Computed values

MoPd₂ intermetallic (#166), (0001) surface plane, 20.2-Å-thick slab
functional: r2SCAN+rVV10
surface formation energy: 1.53 J/m^2

V₃Cu₂ intermetallic (#139), (001) surface plane, 6.9-Å-thick slab
functional: BLYP
electron work function: 3.88 eV

HfZrCN (#156)
functional: BEEF-vdW
remark: doubtful: it includes the strain energy of another functional's geometry
enthalpy of formation: -1.21 eV atom⁻¹

thallium copper zirconium selenide (TlCuZrSe₃) (#63), (110) surface plane, 11.0-Å-thick slab
functional: HISS+SOC
E_vac − E_VBM: 5.69 eV